r²SCAN+D3(BJ) gives Br substituting for I (next to 1 Ca and 2 Cd) in CaCdI4 in C2/m (1 in 24) a calculated largest energy gap near the Fermi level of 2.839 eV and a calculated HOMO-LUMO gap of 2.839 eV.

HSE06+D3(BJ) predicts that neutral Te(Se) (6-fold site) in Sb6Se2Te7 in Cm (supercell of 45 atoms) has a calculated largest energy gap near the Fermi level of 0.470 eV and a calculated HOMO-LUMO gap of 0.470 eV.

N12 gives As(N) (site 2 of 3) in wurtzite-derived Zn3MoN4 (on 1 of 16 sublattice sites) a calculated largest energy gap near the Fermi level of 1.446 eV and a calculated HOMO-LUMO gap of 1.446 eV.

r²SCAN+rVV10 predicts that ordered LuTa0.5Nb0.5O4 in P2 has a calculated largest energy gap near the Fermi level of 4.010 eV and a calculated HOMO-LUMO gap of 4.010 eV.

HSE predicts that Si substituting for As (site 1 of 3) in BaPt4As6 in C2/c (4.17% Si) has a calculated largest energy gap near the Fermi level of 0.447 eV and a calculated HOMO-LUMO gap of 0.000 eV.

HSE gives Cd2Zn5Te7 in P1 a calculated largest energy gap near the Fermi level of 1.927 eV and a calculated HOMO-LUMO gap of 1.927 eV.

AM05 predicts that Na2NbVS4 in P-6m2 has a calculated largest energy gap near the Fermi level of 0.257 eV and a calculated HOMO-LUMO gap of 0.257 eV.

HSE predicts that Au substituting for Sn (next to 3 S and 3 Se) in Pb3Sn3S4Se2 in P-1 (1 in 9) (remark: doubtful: the cells may differ in a second way, such as a distortion that only some of them made, so their differences needn't come from the stated change) has a calculated largest energy gap near the Fermi level of 0.642 eV.

HSE predicts that RbTlCdSe2 in C2/m has a calculated largest energy gap near the Fermi level of 2.237 eV and a calculated HOMO-LUMO gap of 2.237 eV.

rMS-RPBEl predicts that LiCrS2 in C2/m has a calculated largest energy gap near the Fermi level of 1.569 eV and a calculated HOMO-LUMO gap of 1.569 eV.

HSE gives Sc4InAlN6 in Pmm2 a calculated largest energy gap near the Fermi level of 1.674 eV and a calculated HOMO-LUMO gap of 1.674 eV.

HSE gives Sc2GeSb2Te7 in P-3m1 a calculated largest energy gap near the Fermi level of 0.559 eV and a calculated HOMO-LUMO gap of 0.559 eV.

GAM predicts that neutral V(Sb) (3-fold site) in a sheet of Sb2AsS2 (supercell of 30 atoms) (remark: doubtful) has a calculated largest energy gap near the Fermi level of 0.548 eV.

HSE predicts that neutral V(Mn) in MoMnF5 in C2/c (supercell of 28 atoms) has a calculated largest energy gap near the Fermi level of 1.581 eV, a net spin magnetic moment per cell of 5 μ_B and a largest on-site spin moment of 4.134 μ_B.

vdW-DF-C09 gives ordered Rb0.6Li0.4I in Immm a calculated largest energy gap near the Fermi level of 3.470 eV and a calculated HOMO-LUMO gap of 3.470 eV.

r²SCAN gives Au(Zn) in Ba2ZnO3 in C2/c (on 1 of 4 sublattice sites) a calculated largest energy gap near the Fermi level of 2.436 eV and a calculated HOMO-LUMO gap of 0.711 eV.